{"compound": "BeGeP2", "space_group": "I-42d", "method": "DFT (r2SCAN)", "rms displacement along one axis at 0 K (Be) [Å]": 0.065, "rms displacement along one axis at 0 K (Ge) [Å]": 0.038, "rms displacement along one axis at 0 K (P) [Å]": 0.046}
{"compound": "zircon-type thorium silicate", "system": "evaluated at temperature T = 600 K", "method": "DFT (r2SCAN)", "median free path (heat carriers) [nm]": 38, "median speed (heat carriers) [km/s]": 3.1, "median lifetime (heat carriers) [ps]": 11}
{"compound": "monoclinic AuBrF6", "space_group": "P21, no. 4", "method": "DFT (r2SCAN)", "remark": "signs depend on the cell's orientation", "second-harmonic coefficient (d22) [pm/V]": -3.02, "second-harmonic coefficient (d16) [pm/V]": -2.04, "second-harmonic coefficient (d23) [pm/V]": -1.72, "second-harmonic coefficient (d14) [pm/V]": 1.23}
{"compound": "rhombohedral O6RhSr3Y", "space_group": "R-3c, no. 167", "method": "DFT (r2SCAN)", "rms displacement at 298 K (O, c) [Å]": 0.074, "rms displacement at 298 K (O, perpendicular to c) [Å]": 0.085}